1. PrIrGe [Pnma], (010) surface, 4.4 Å film: PBEsol+SOC surface formation energy 1.24 J m-2
2. SrNi2ZnF8 [Cmmm], (100) surface, 10.2 Å film: r2SCAN surface formation energy 0.69 J m-2
3. (110) MgAu2Sn surface [Fm-3m], 4.8 Å film: r2SCAN+SOC (remark: doubtful: it includes the strain energy of another functional's geometry) surface formation energy 0.58 J m-2
4. (100) Pt6Ag5 surface [C2/m], 22.1 Å film: PBEsol surface formation energy 1.95 J m-2
5. (100) SrMnPdAs2 surface [I-4m2], 8.3 Å film: PBEsol surface formation energy 1.02 J m-2
6. (100) Ca8Mg2In surface [Imm2], 8.2 Å film: PET-MAD-S 1.6 (machine-learned potential) surface formation energy 0.58 J m-2
7. (11-20) RbLi2AcBi2 surface [P-3m1], 7.3 Å film: MACE-MPA-0 (machine-learned potential) surface formation energy 0.49 J m-2
8. (100) AgCu2Al surface [Pmmn], 4.3 Å film: HSE06 (remark: doubtful: it includes the strain energy of another functional's geometry) surface formation energy 1.06 J m-2
9. (11-20) IrCo2NiGa4 surface [R-3m], 4.1 Å film: PET-OMat-S (machine-learned potential) surface formation energy 1.26 J m-2
10. (100) Zr3Nb2N5 surface [C2/m], 13.8 Å film: PET-MAD-S 1.6 (machine-learned potential) surface formation energy 2.47 J m-2
11. Sn (elemental tin) [Pa-3], (110) surface plane, 6.4 Å film: LDA (remark: doubtful: it includes the strain energy of another functional's geometry) surface formation energy 0.43 J m-2 [expt.: Sn (I41/amd): mean surface energy = 0.685 J/m² (in Sn vapour, wire stretching)]
12. (010) ordered Sn0.75Ge0.25O2 surface [Immm], 9.9 Å film: r2SCAN surface formation energy 1.33 J m-2
13. NiCu5Al4 [Cm], (010) surface, 6.1 Å film: r2SCAN surface formation energy 1.55 J m-2
14. SnHgS2 [P-3m1], (10-10) surface, 12.6 Å film: SOGGA (remark: doubtful: it includes the strain energy of another functional's geometry) surface formation energy 0.29 J m-2
15. WPt5Zn4 [P4/mmm], (110) surface, 7.9 Å film: r2SCAN surface formation energy 2.03 J m-2
16. HfN (hafnium mononitride) [P6_3/mmc], (10-10) surface plane, 5.4 Å film: r2SCAN surface formation energy 2.12 J m-2